First-principles data

a Se vacancy with added O near the interface of amorphous Al2O3 on monolayer WSe2, 1.6 Å into the monolayer WSe2 from interface 1 by HISS (remark: one site in one model; one charge is only metastable; includes a wider rearrangement of the stack; the same calculation in HSE06 missed its lab check) => 0/-1 transition energy above the valence-band top of single-layer WSe2 2.06 eV